Simulation summary

- L12 Pt3Fe (space group Pm-3m): PBE (remark: not the ground state) density of electronic states g(E) within roughly 0.2 eV on either side of the Fermi level 1.075 states/eV per atom, avg. Fermi velocity vF 3.189 10⁵ m/s, spin polarisation in the vicinity of the Fermi level -34.51 %, largest atomic spin magnetic moment 3.224 μB; vs measured: ordered moment 3.3 μB (for Fe)